We ran MACE-MPA-0 (machine-learned potential) on a $\mathrm{v_{O}}^{×}$ center in Ba$_2$LaTaO$_6$ (R-3) (pure-element reservoirs, 30-atom supercell) and found that its formation energy is 6.2 eV.

When a $\mathrm{v_{H}}^{×}$ center in rock salt NiH (32-atom cell, H-rich growth conditions) is calculated with r²SCAN+rVV10 (remark: doubtful: it includes the strain energy of another functional's geometry), the formation energy is 0.2 eV.

When a $\mathrm{v_{Al}}^{×}$ center (site 7 of 8) in Ti$_3$MoAl$_8$ (Imm2) (pure-element reservoirs, 24-atom supercell) is calculated with DFT-PBE (remark: doubtful: it includes the strain energy of another functional's geometry), the formation energy is 1.5 eV.

We ran PET-OMat-S (machine-learned potential) on a $\mathrm{v_{Pb}}^{×}$ center (site 2 of 2) in Pb$_4$SnTe$_5$ (C2/m) (pure-element reservoirs, 30-atom supercell) and found that its formation energy is 1.2 eV.